{"compound": "Ge1 Hf1 Si3 Ti1", "space_group": "Cm", "system": "neutral vacant Ti site (Va_Ti) (site 2 of 2), 24-site supercell, all Δμ = 0 relative to the elemental phases", "method": "DFT-PBEsol", "formation energy [eV]": 2.9}
{"compound": "Li2 N3 Na1 O6", "space_group": "Imm2", "method": "DFT-PBE", "volume [Å³/atom]": 12}
{"compound": "I1 P1 Zn2", "space_group": "R3m", "method": "HSE06@PBE", "calculated smallest direct gap [eV]": 1.780}
{"compound": "Si8 Ti3 V1", "space_group": "C222", "system": "Ta-on-Ti substitution (Ta_Ti) (site 2 of 2), 1 in every 6 substituted", "method": "DFT-PBEsol", "density of states within about 0.4 eV of the Fermi level [states/eV per atom]": 0.312}
{"compound": "O4 Si1 Ti1", "space_group": "P321", "method": "MS2", "remark": "doubtful: it includes the strain energy of another functional's geometry", "formation energy [eV/atom]": -3.0}
{"compound": "ScInAl2O6", "space_group": "R3", "method": "DFT-PBE", "formation energy [eV/atom]": -2.7}
{"compound": "Ge1 Si8 Sn1", "space_group": "P1", "method": "PET-OMAD-S (machine-learned potential)", "formation energy [eV/atom]": 0.0}
{"compound": "Pb4 S1 Se2 Te1", "system": "atomically thin sheet", "method": "DFT-PBE", "remark": "doubtful", "electron affinity [eV]": 3.3}
{"compound": "As2 H5 O10 P1", "space_group": "P-1", "method": "DFT (r2SCAN)", "remark": "doubtful: it includes the strain energy of another functional's geometry", "formation energy [eV/atom]": -1.3}
{"compound": "TaW2C3", "space_group": "P-6m2", "method": "DFT (r2SCAN)", "lattice constant a [Å]": 2.955, "lattice constant c [Å]": 8.564}
{"compound": "Al5 B1 O1", "space_group": "C2", "method": "DFT (r2SCAN)", "mean distance from B to its nearest neighbour [Å]": 2.126, "mean distance from Al to its nearest neighbour [Å]": 1.968}
{"compound": "B4 C4 Lu1 Y1", "space_group": "P4/m", "method": "DFT (LDA)", "formation energy [eV/atom]": -0.5}
{"compound": "As1 Nb1 P1 Ta1", "space_group": "Imm2", "system": "neutral vacant Ta site (Va_Ta), 36-site supercell, all Δμ = 0 relative to the elemental phases", "method": "DFT-PBEsol", "formation energy [eV]": 4.2}
{"compound": "S1 Se3 Sr4", "space_group": "Pm-3m", "method": "DFT-PBE", "longitudinal speed of sound in a polycrystal [km/s]": 4.372, "transverse speed of sound in a polycrystal [km/s]": 2.590, "elastic Debye temperature [K]": 273.6}
{"compound": "Mo2 Ta1 W5", "space_group": "Pm", "system": "neutral vacant W site (Va_W) (next to 1 Mo, 1 Ta and 6 W), 32-site supercell, all Δμ = 0 relative to the elemental phases", "method": "DFT-PBE", "remark": "doubtful: it includes the strain energy of another functional's geometry", "formation energy [eV]": 3.7}
{"compound": "Br6 Cs2 Se1", "space_group": "Fm-3m", "system": "(111) surface plane, film 18.5 angstroms in thickness", "method": "SCAN", "ionization potential [eV]": 6.5}
{"compound": "Br2 Ga1 Ni1 S2", "system": "atomically thin sheet", "method": "DFT-PBEsol", "work function [eV]": 5.5}
{"compound": "Hf1 N4 Zr3", "space_group": "Pm-3m", "system": "C-on-N substitution (C_N) (next to 6 Zr), 1 in every 32 substituted", "method": "DFT-PBEsol", "remark": "doubtful", "substitution energy [eV]": 1.9}
{"compound": "Cd1 S4 Zn3", "space_group": "P-43m", "method": "Stillinger-Weber (force field)", "volume [Å³/atom]": 21}
{"compound": "N1 Re2", "space_group": "P6_3/mmc", "system": "O-on-N substitution (O_N), 1 in every 8 substituted", "method": "DFT-PBE", "density of states within about 0.4 eV of the Fermi level [states/eV per atom]": 0.372}
{"compound": "Ca1 O6 Sr1 Ti2", "space_group": "I-42m", "system": "neutral antisite Ti on the Ca sublattice (Ti_Ca), 40-atom supercell", "method": "DFT-PBEsol", "mean outward shift of the defect site's first shell of neighbours [Å]": -0.071, "largest shift of a host atom [Å]": 0.481}
{"compound": "Ti2NbN3", "space_group": "I4/mmm", "system": "(001) surface, 19.2 Å film", "method": "DFT-PBEsol", "work function [eV]": 3.3}
{"compound": "Bi1 Sb3 Se1 Te5", "space_group": "Cm", "method": "PBE+D3(BJ)", "mean spacing of the layers [Å]": 9.902}
{"compound": "Cd2 Hg1 S2 Se1", "space_group": "P3m1", "system": "(11-20) surface plane, film 4.2 angstroms in thickness", "method": "PBE+D4", "surface energy [J/m2]": 0.4}